Simulation summary

HSE06 gives Nb10LiGa7 (Cm) (close pair) a density of states within about 0.4 eV of the Fermi level of 0.398 states/eV per atom.
PET-OMat-S (machine-learned potential) predicts that Pt6Ni5Al (C2/m) has an energy of formation of -0.29 eV per atom.
r²SCAN predicts that the (0001) face of Cr3C2 (trichromium dicarbide) (R-3c) (4.5 Å film) (remark: doubtful) has a work function of 5.63 eV.
GGA-PBEsol gives ordered Hf0.5Ti0.5S (Imm2) a volume of 15.6 Å³ per atom.
r²SCAN+rVV10 predicts that a neutral vacant S site in Zr3SSe5 (P3m1) (36-atom cell) (remark: doubtful: the moment doesn't fit the electron count, so bands are partly filled on this k-mesh) has a net spin moment of the cell of 1.718 μB and a largest spin moment on one atom of 0.221 μB.
GAM predicts that LiSnAs(10-11) surface (R-3m) (10.8 Å film) has an electron affinity of 3.28 eV.
r²SCAN gives AgAl(001) surface (P21/m) (19.9 Å film) a surface energy of 1.00 J/m².
GGA-PBEsol predicts that a Zn-on-Co substitution in Co2NiAgAl4 (C2/m) (1 in 8) has a substitution energy of 1.45 eV.
r²SCAN predicts that RbMgRhCl6 (P312) has an energy of formation of -1.62 eV per atom.
vdW-DF-C09 gives Ti9In3O2 (P-3m1) a density of states within about 0.4 eV of the Fermi level of 1.072 states/eV per atom.
HSE06 gives a thin (10-10)-oriented layer of AuCu5 (about 12 Å thick ({11-20} on the underlying hexagonal axes), with Ni for the outermost Cu) a density of states within about 0.2 eV of the Fermi level of 0.219 states/eV per atom, a spin polarisation near the Fermi level of -4.55 % and a largest spin moment on one atom of 1.012 μB.
r²SCAN+rVV10 gives RuIr2NiAl4(110) surface (P4mm) (4.2 Å film) a density of states within about 0.2 eV of the Fermi level of 0.708 states/eV per atom.
SG4 predicts that the (110) surface of Mg4Pd5Au (P4/mmm) (9.1 Å film) (remark: doubtful: it includes the strain energy of another functional's geometry) has a surface energy of 1.27 J/m².
HSE06 predicts that Sc2ZrIr9 (P4/mmm) has a density of states within about 0.4 eV of the Fermi level of 0.669 states/eV per atom.
PET-OMAD-S (machine-learned potential) predicts that Mg2Hg2Se3S (Pm) has a transverse speed of sound in a polycrystal of 1.537 km/s and an elastic Debye temperature of 173.2 K.
SG4 gives Cu substituting for Ti in TiS (P-6m2) (1 in 18) (remark: doubtful: it includes the strain energy of another functional's geometry) a substitution energy of 3.69 eV.